DFT results

Hf2CuGe, (010) film, about 8 Å thick (on the ordered crystal's own axes), with Zn for the outermost Cu
functional: HSE06 hybrid DFT
work function: 4.2 eV

Fe2Co3Ni2(100) slab (space group No. 12), slab thickness = 7.7 Å
functional: TM
work function: 4.2 eV

Ni2Al5, (001) film, about 10 Å thick, with Ti for the outermost Al
functional: GGA-PBEsol
work function: 3.9 eV

TaNb2Al9(100) slab (space group No. 12), slab thickness = 8.5 Å
functional: BEEF-vdW
work function: 4.3 eV

YAu2(001) slab (space group No. 139), slab thickness = 13.4 Å
functional: HSEsol
work function: 4.7 eV

Hf2CrN3 (space group Immm), (001) surface, 9.2 Å film
functional: N12
work function: 3.3 eV

Mg3PdAl3Ge2 (space group P-62m), (10-10) surface, 17.5 Å film
functional: HSE06 hybrid DFT
work function: 3.9 eV

Sn4PSe3(100) slab (space group No. 139), slab thickness = 14.5 Å
functional: HISS
work function: 4.5 eV

Ru3Rh (space group Imm2), (100) surface, 4.0 Å film
functional: HSEsol
work function: 4.6 eV

Ru4RhAl5(110) slab (space group No. 83), slab thickness = 9.4 Å
functional: HSE06 hybrid DFT
work function: 4.1 eV

orthorhombic dimolybdenum carbide(110) slab, slab thickness = 11.1 Å
functional: r2SCAN meta-GGA
work function: 3.8 eV
lab value: Mo2C (phase not stated): work function = 4.74 eV

Hf5Ru4In(110) slab (space group No. 123), slab thickness = 9.0 Å
functional: r²SCAN+SOC
work function: 4.4 eV